{"formula": "tetragonal LaMgSi", "sg": "I4_1md", "case": "on the lattice of LaAlSi", "xc": "LAK", "density of states within about 0.2 eV of the Fermi level [states/eV per atom]": 0.740}
{"formula": "tetragonal Na2ScBiSb", "sg": "P4/nmm", "case": "at 1 GPa", "xc": "rVV10", "density of states within about 0.2 eV of the Fermi level [states/eV per atom]": 0.811}